At the r²SCAN level, Co4 Ni1 Pt2 Rh1 in No. 123 shows a C13 of 163.8 GPa, a C33 of 307.9 GPa, a C44 of 124.7 GPa, a maximum site-projected spin moment of 2.138 μB, an orbital contribution to the magnetic moment of the most magnetic element of 0.097 μB and a Poisson's ratio (Hill) of 0.301.

According to r²SCAN, VMoN2 in P-6m2 has a C13 of 184.4 GPa, a C33 of 842.7 GPa, a C44 of 198.5 GPa, a Poisson's ratio (Hill) of 0.231, an aggregate compressional wave velocity VP of 9.304 km s⁻¹ and a transverse elastic wave velocity in the polycrystal of 5.501 km s⁻¹.

According to GGA-PBEsol, Sc2ZrIn in P4/mmm has a C13 of 67.40 GPa, a C33 of 95.43 GPa, a C44 of 75.71 GPa, a Poisson's ratio (Hill) of 0.260, an aggregate compressional wave velocity VP of 4.963 km s⁻¹ and a transverse elastic wave velocity in the polycrystal of 2.826 km s⁻¹.

According to GGA-PBEsol, ZrCo7 in P-6m2 (on the lattice of TiCo7) has a C13 of 175.2 GPa, a C33 of 459.8 GPa, a C44 of 97.76 GPa, a maximum site-projected spin moment of 1.389 μB, a Poisson's ratio (Hill) of 0.345 and an aggregate compressional wave velocity VP of 6.380 km s⁻¹.